{"formula": "CH4 adsorbed on Mo(321) precovered with 5.4 C per nm²", "case": "1.11 nm² cell", "xc": "r2SCAN+rVV10//rev-vdW-DF2", "remark": "the same calculation in rev-vdW-DF2 missed its lab check on clean surfaces; the surface itself rearranges; the layer rearranges into a lower form than its reference; the layer has a lower arrangement that the search missed; it binds differently on the clean surface", "change in adsorption energy from the clean surface (positive if weaker) [eV]": -0.21}
{"formula": "RuCp2 adsorbed on Ru(0001) precovered with 3.8 NH per nm²", "case": "surface cell area 1.59 nm²", "xc": "optB88-vdW//rev-vdW-DF2", "remark": "the same calculation in rev-vdW-DF2 missed its lab check on clean surfaces; it binds differently on the clean surface", "change in adsorption energy from the clean surface (positive if weaker) [eV]": 0.21}